Crystal	Space group	System	Functional	Remark	Result	observed
BC2Li3	C2/m, monoclinic	-	r²SCAN, from the optical spectrum	-	plasma energy of the free electrons 4.32 eV	-
KSbTe2	R-3m, rhombohedral	-	HSE06	-	theoretical band gap 1.21 eV	-
wurtzite OZn	P63mc, hexagonal	temperature: 300, grain: 20	r2SCAN	-	lattice thermal conductivity in its best direction at 300 K by the Boltzmann equation in r2SCAN 52.92 W/(m K); mean lattice thermal conductivity with one isotope of each element at 300 K by the Boltzmann equation in r2SCAN 53.01 W/(m K); share of the heat-carrying phonons' scattering that is by four-phonon collisions at 300 K by the Boltzmann equation in r2SCAN 15.0 %; free path beyond which half of the heat is carried at 300 K by the Boltzmann equation in r2SCAN 118.5 nm; lattice thermal conductivity along a at 300 K by the Boltzmann equation in r2SCAN 45.36 W/(m K); lattice thermal conductivity along b at 300 K by the Boltzmann equation in r2SCAN 45.36 W/(m K)	thermal conductivity 60 W/(m K) (wurtzite, in the basal plane)
Pt2CuAl4	R-3m	wavelength: 800, thickness: 10	PBEsol	-	least plasma energy over polarisations 6.67 eV; ratio of the second-greatest to the greatest of the three principal plasma energies 1; reflectance at 800 nm 88 %; plasmonic quality −ε1/ε2 at 800 nm 3.38; lightness L* 69; redness a* 18	-
RuV	Pmma, orthorhombic	-	r2SCAN	-	root-mean-square Fermi velocity 3.05 10⁵ m/s	-
B16CaCrDy3Mn3	Pm, monoclinic	double counting: fixed, bands: r2scan, kelvin: 600	r²SCAN+DMFT at 600 K with a fixed double counting, paramagnetic, with an assumed rate for phonons	-	resistivity at 600 K by DMFT 323 μΩ cm	-
Al9Co3Nd2	Cmcm, orthorhombic	-	r2SCAN	-	spin polarisation of the current, negative for the minority spin 0.00 %; lowest plasma frequency of any direction 1.89 eV; highest plasma frequency of any direction 3.07 eV; resistivity times mean free path 24.0 10⁻¹⁶ Ω m²; resistivity times mean free path, along the best axis 17.6 10⁻¹⁶ Ω m²; resistivity times mean free path, along the worst axis 44.7 10⁻¹⁶ Ω m²	-
AsHfScSi	R3m, rhombohedral	-	r2SCAN	-	volume 19.9 Å³/atom	-
IPZn2	Pna21, orthorhombic	bands: hse06, direction: fastest, kelvin: 300, field: 100, length: 50	ensemble Monte Carlo (on r²SCAN's valleys corrected by HSE06)	-	electron mobility along the field by Monte Carlo 270 cm²/(V s)	-
(S6)(As4O6)	R-3m	(10-17) surface	r²SCAN+rVV10	-	surface energy 0.15 J/m2	-
Er2O2(SO4)	C2/c	-	r²SCAN, at 300 K with vibrations	-	volume at 300 K with vibrations by r2SCAN 11.51 Å³ per atom	-
AsCdSb(201) surface	Pna21, orthorhombic	-	r2SCAN	-	surface energy 0.41 J/m2	-
CaCo5O10	C2/c, monoclinic	temperature: 300	r²SCAN+U	without scattering by spins	lattice thermal conductivity in its best direction at 300 K by the Boltzmann equation in r2SCAN+U 39.61 W/(m K); mean lattice thermal conductivity with one isotope of each element at 300 K by the Boltzmann equation in r2SCAN+U 22.51 W/(m K); lattice thermal conductivity along a at 300 K by the Boltzmann equation in r2SCAN+U 3.25 W/(m K); lattice thermal conductivity along b at 300 K by the Boltzmann equation in r2SCAN+U 24.96 W/(m K); lattice thermal conductivity along c at 300 K by the Boltzmann equation in r2SCAN+U 39.61 W/(m K)	-
Bi2MgO6Ti	P21/c, monoclinic	-	HSE06	-	volume 12.0 Å³/atom	-
MoNO	Pmmn, orthorhombic	-	r²SCAN, from the Fermi surface	-	mean plasma frequency 4.24 eV	-
Mo2NbTc3(11-20) surface	P-3m1, trigonal	-	r²SCAN+rVV10	-	surface energy 3.06 J/m2	-
Bi2O11Ti4	C2/c, monoclinic	-	HSE06	-	theoretical band gap 3.60 eV	optical gap 3.24 eV (monoclinic, powder, UV-Vis diffuse reflectance)
AlIn2Sb3	I-4m2, tetragonal	-	r²SCAN+rVV10	-	bulk modulus 50 GPa	-
BiGaO3	Cm	-	DD-r²SCANH with spin-orbit coupling	-	theoretical band gap 3.64 eV	-
BeMgO2	I-42d, tetragonal	-	r2SCAN	-	formation energy -2.83 eV/atom	-
ScAlSe3	R3m	carriers: electrons, per-atom: 0.1	r2SCAN	-	superconducting temperature with 0.1 electrons per atom in r2SCAN 1.1 K; superconducting temperature by anisotropic theory with 0.1 electrons per atom in r2SCAN 1.1 K; electron-phonon coupling λ with 0.1 electrons per atom in r2SCAN 0.48; logarithmic mean energy of the phonons that couple with 0.1 electrons per atom in r2SCAN 11.3 meV	-
B5BeTi3	Amm2, orthorhombic	-	r2SCAN	-	density 4.30 g/cm³; cohesive energy 6.37 eV/atom; states at Fermi level 0.215 per eV per atom	-
Zn3SiAs4	I-42m	-	r²SCAN+rVV10	-	bulk modulus 72 GPa	-
As2CuNbSi2Zr	P4/nmm, tetragonal	spin-orbit: if heavy	r2SCAN	-	phonon-limited resistivity at 300 K along the best direction in r2SCAN, with any correction for spin-orbit coupling 38.75 μΩ cm; ratio of the highest to the lowest resistivity by direction in r2SCAN, with any correction for spin-orbit coupling 3.96; phonon-limited resistivity at 77 K by Ziman's formula in r2SCAN, with any correction for spin-orbit coupling 5.61 μΩ cm; rise of the phonon-limited resistivity with temperature at 300 K in r2SCAN, with any correction for spin-orbit coupling 0.393 % per K; Drude lifetime of the electrons at 300 K 13.3 fs; plasma energy in r2SCAN 2.67 eV	-
Zn5Ga12O2N14	Imm2	-	r2SCAN	-	shear modulus 33 GPa; Young's modulus 90 GPa	-
BaCsP	P63/mmc, hexagonal	-	r²SCAN+rVV10	-	volume 33.8 Å³/atom	-
AsBa2H2PSr2	P21/m, monoclinic	-	r²SCAN+rVV10	-	magnetic moment 0.00 μB/atom	-
BiZn2AlTe2	P3m1	-	r²SCAN+rVV10	-	magnetic moment 0.00 μB/atom	-
ordered Mg0.625Hg0.375Se2	R-3, rhombohedral	-	r²SCAN+rVV10	-	volume 23.4 Å³/atom	-
Li3YN2	Ia-3	temperature: 300	Boltzmann equation in PET-MAD, on a structure that the potential relaxed and DFT didn't	-	mean lattice thermal conductivity at 300 K by the Boltzmann equation in a learned potential 3.61 W/(m K); lattice thermal conductivity in its best direction at 300 K by the Boltzmann equation in a learned potential 3.61 W/(m K); lattice thermal conductivity in its worst direction at 300 K by the Boltzmann equation in a learned potential 3.61 W/(m K); ratio of the best direction's lattice thermal conductivity to the worst's at 300 K by the Boltzmann equation in a learned potential 1.00; mean lattice thermal conductivity with one isotope of each element at 300 K by the Boltzmann equation in a learned potential 3.62 W/(m K); mean width of the phonons, as a share of their frequency, at 300 K by the Boltzmann equation in a learned potential 4.18 %	-
CRe8W	Pmn21, orthorhombic	-	r2SCAN	-	volume 13.9 Å³/atom	-
CsGaP2	Cmme, orthorhombic	-	AMSET without the carriers' screening of phonons (r²SCAN's bands fitted to HSE06's, with spin-orbit coupling)	-	mobility of holes at 900 K by AMSET 4 cm²/(V s); peak power factor with holes at 900 K by AMSET 10.2 μW/(cm K²); Seebeck coefficient with 10¹⁹ holes per cm³ at 900 K by AMSET 504 μV/K; peak figure of merit with holes at 900 K for an assumed lattice 0.59; mobility of holes at 900 K by AMSET along the second-best axis 2 cm²/(V s); rate at which polar phonons scatter holes in the pure crystal at 900 K 419.5 per ps	-